Task: estimate the DFT (PBEsol) result for CsRb2InBr4 (P2/m, monoclinic) (+1.2% uniaxial strain along [010]).
Answer: total energy per atom referenced to zero strain 0.204 meV per atom and σ (uniaxial, tension positive) 0.136 GPa

Task: estimate the DFT (PBEsol) result for Cs3TlF4 (R3m, rhombohedral) (+1% biaxial strain in the (0001) plane).
Answer: total energy per atom referenced to zero strain 0.498 meV per atom and mean biaxial stress (tension positive) 0.308 GPa

Q: What does MEAM (force field) give for VPd7 (I4/mmm, tetragonal) (+2% uniaxial strain along [110], other dimensions held)?
A: The total energy per atom referenced to zero strain is 4.978 meV per atom and the σ (uniaxial, tension positive) is 5.238 GPa.

Task: estimate the PET-OMAD-S (machine-learned potential) result for Ti8Mo2NiPt (I4/mmm, tetragonal) (-0.75% biaxial strain in the (100) plane).
Answer: total energy per atom referenced to zero strain 1.033 meV per atom and mean biaxial stress (tension positive) -1.458 GPa

Q: What does optB88-vdW give for ordered Mg0.5Zn0.5O (P4/mmm, tetragonal) (-3% uniaxial strain along [110])?
A: The total energy per atom referenced to zero strain is 6.921 meV per atom and the σ (uniaxial, tension positive) is -7.823 GPa.

Q: What does hybrid DFT (HSE06) give for infinite-layer LaNiO2 (-3% biaxial strain in the (100) plane) (remark: doubtful)?
A: The total energy per atom referenced to zero strain is 23.83 meV per atom and the mean biaxial stress (tension positive) is -10.26 GPa.

Q: What does DFT (r2SCAN) give for ScAl2N3 (I-4m2, tetragonal) (-1% uniaxial strain along [001])?
A: The total energy per atom referenced to zero strain is 0.545 meV per atom and the σ (uniaxial, tension positive) is -1.388 GPa.

Task: estimate the PET-OMAD-S (machine-learned potential) result for ScGaN2 (Cm) (-1% uniaxial strain along [010]).
Answer: total energy per atom referenced to zero strain 0.724 meV per atom and σ (uniaxial, tension positive) -1.873 GPa

Q: What does r2SCAN+D3(BJ)-ATM give for Ca3ZnO4 (Cmmm) (-2.4% uniaxial strain along [001])?
A: The total energy per atom referenced to zero strain is 3.778 meV per atom and the σ (uniaxial, tension positive) is -4.109 GPa.

Task: estimate the GFN1-xTB (tight binding) result for B4N3P (Cm, monoclinic) (-1.5% biaxial strain in the (001) plane).
Answer: total energy per atom referenced to zero strain 7.136 meV per atom and mean biaxial stress (tension positive) -10.57 GPa

Task: estimate the r2SCAN+D3(BJ) result for ordered Mg0.4Zn0.6S (R3m, rhombohedral) (+2.25% shear strain between [1-100] and [11-20]).
Answer: total energy per atom referenced to zero strain 0.914 meV per atom and shear stress 0.637 GPa

Q: What does N12 give for In4GaP2Sb3 (R3m, rhombohedral) (+2.4% biaxial strain in the (0001) plane)?
A: The total energy per atom referenced to zero strain is 10.50 meV per atom and the mean biaxial stress (tension positive) is 2.345 GPa.

Q: What does BEEF-vdW give for Cd3Zn2S4Se (R3m, rhombohedral) (-1% uniaxial strain along [11-20])?
A: The total energy per atom referenced to zero strain is 0.507 meV per atom and the σ (uniaxial, tension positive) is -0.536 GPa.

Q: What does DFT (r2SCAN) give for MgHg3S2Te2 (R3m, rhombohedral) (-2% biaxial strain in the (0001) plane)?
A: The total energy per atom referenced to zero strain is 5.864 meV per atom and the mean biaxial stress (tension positive) is -1.574 GPa.

Q: What does DFT (PBEsol) give for InAlPAs (Pmm2, orthorhombic) (-3.6% biaxial strain in the (010) plane)?
A: The total energy per atom referenced to zero strain is 26.57 meV per atom and the mean biaxial stress (tension positive) is -4.947 GPa.

Q: What does DFT (PBEsol) give for InGa2AlSb4 (Amm2, orthorhombic) (-1% biaxial strain in the (100) plane)?
A: The total energy per atom referenced to zero strain is 1.873 meV per atom and the mean biaxial stress (tension positive) is -1.011 GPa.